First-principles data

Q: What does PET-OMat-S (machine-learned potential) give for TiCu2Pd (P4/mmm)?
A: The volume is 13.9 Å³ per atom.

Task: estimate the DFT (PBEsol) result for monoclinic AlNbO4 (C2/m) (+3% uniaxial strain along [010], other dimensions held) (remark: without LO-TO splitting).
Answer: highest zone-center phonon 905 cm⁻¹

Q: What does DFT (PBEsol) give for Co3 Si1 (Pm-3m, no. 221) ((111) biaxial strain, ε = -0.75%)?
A: The density of states within about 0.2 eV of the Fermi level is 1.363 states/eV per atom, the mean Fermi velocity is 1.950 10⁵ m/s, the spin polarisation near the Fermi level is -32.40 %, the largest spin moment on one atom is 0.351 μB, the energy relative to the unstrained cell is 2.041 meV/atom and the mean in-plane stress, positive in tension is -4.487 GPa.

Task: estimate the r2SCAN+rVV10 result for chalcostibite CuSbS2 (Pnma, no. 62) (+0.5% uniaxial deformation along [001]).
Answer: energy relative to the unstrained cell 0.099 meV/atom and uniaxial stress, positive in tension 0.306 GPa